Computed values

With HSE06, we obtain for Sn$_3$NbOF$_{11}$ (P1, triclinic) a calculated E$_g$ (direct) of 4.29 eV and a calculated SOC-corrected band gap of 4.25 eV. Calculations on Mg$_3$VS$_4$ (R$\bar{3}$m, rhombohedral) with HSE06 yield a calculated E$_g$ (direct) of 3.16 eV.